NaKF2 (space group R-3m, rhombohedral) | LDA | theoretical E_g^dir: 3.620 eV
SnMg3BaN4 (space group Cm, monoclinic) | LDA | theoretical E_g^dir: 1.238 eV
Au2Al2STeSe2 (space group C2) | DD-r2SCANH | theoretical E_g^dir: 2.307 eV
Ca2NI (space group P63/mmc), at 1 GPa | HISS | theoretical E_g^dir: 4.057 eV
Zn3BeS4 (space group I-42m, tetragonal) | HSE06 | theoretical E_g^dir: 4.019 eV
Zn4Mg4S7Se (space group P3m1, trigonal) | r2SCAN+SOC | theoretical E_g^dir: 2.495 eV
MgPbSSe (space group C2/m, monoclinic) | HSE06 | theoretical E_g^dir: 2.645 eV
Y6MoO12 (space group R-3) | HSE06 | theoretical E_g^dir: 3.722 eV
CsHF (space group C2/m, monoclinic), +0.75% axial strain in the [100] direction | HSE06 | theoretical E_g^dir: 7.363 eV
delafossite silver aluminate (space group R-3m, rhombohedral), (10-10) biaxial strain, ε = -0.75% | HSE06 | theoretical E_g^dir: 4.144 eV
MgAg2SnS4 (space group P-42m) | r2SCAN | theoretical E_g^dir: 0.941 eV
ZrHfS2Se2 (space group Cm, monoclinic), +3% axial strain in the [010] direction | HSE06+D3 | theoretical E_g^dir: 1.501 eV | strain energy per atom: 7.794 meV atom⁻¹ | uniaxial stress (tension positive): 3.410 GPa